PbZrO3 (space group Pbam), (001) surface | r2SCAN | surface energy σ 0.83 J m-2
CuZn$_{2}$AlS$_{4}$ (space group I$\bar{4}$2m, tetragonal) | r²SCAN+rVV10 | volumetric mass density 3.86 g/cm³ | energy relative to competing phases 1 meV atom⁻¹ | cohesive energy per atom 3.91 eV per atom
(3 3 1) zincblende gallium nitride surface (space group F$\bar{4}$3m, cubic) | r2SCAN (remark: may be polar) | surface energy σ 2.64 J m-2
La4Zn2O (space group I4/mmm), (001) surface | r²SCAN+rVV10 | surface energy σ 0.90 J m-2
Ag$_{24}$Sb$_{7}$AsS$_{32}$ (space group Cm, monoclinic) | r²SCANh | magnetic moment per atom 0.00 Bohr magnetons per atom
Ti5VC6 (space group C2/m) | LDA | incompressibility 294 GPa
Sr3Ga2O6 (space group P21/c), (100) surface | r2SCAN | surface energy σ 0.51 J m-2
(3 2 1) Cd$_{3}$Zn$_{12}$CoSe$_{16}$ surface (space group I$\bar{4}$3m, cubic) | r2SCAN (remark: may be polar) | surface energy σ 0.60 J m-2
ScGaN$_{2}$ (space group Pna2$_{1}$, orthorhombic) | HSE06 with spin-orbit coupling where it matters, at 300 K | HSE06 electron DOS mass 2.28 m_e
Y$_{4}$AsTe$_{3}$ (space group Cmmm, orthorhombic) | PBEsol | ΔH$_{f}$ -1.48 eV per atom
(0001) C40 tantalum disilicide surface (space group P6$_{2}$22, hexagonal) | r2SCAN | electron work function 4.21 eV [experiment: TaSi2 (P6222): work function 4.71 eV (298 K)]
silver gallium telluride (AgGaTe$_{2}$) (space group I$\bar{4}$2d, tetragonal), neutral Te vacancy (V$_\text{Te}$), μ_Te at the Te-rich limit | r²SCAN+rVV10 | defect formation energy 2.42 eV
scheelite-type silver perrhenate | evGW0 | calculated E$_{gap}$ 4.63 eV
(11$\bar{2}$4) ZnGeTeO$_{6}$ surface (space group P$\bar{3}$1c, trigonal) | r2SCAN | surface energy σ 0.88 J m-2
HgAl2Te4 (space group I-4) | r2SCAN | volumetric mass density 5.50 g/cm³ | energy relative to competing phases -22 meV atom⁻¹ | cohesive energy per atom 2.87 eV per atom [experiment: density 5.81 g/cm³ (defect chalcopyrite, structure assignment uncertain)]
yttrium oxytungstate (Y$_{2}$WO$_{6}$) (space group P2$_{1}$2$_{1}$2$_{1}$, orthorhombic) | HSE06 | calculated minimum direct band gap 5.02 eV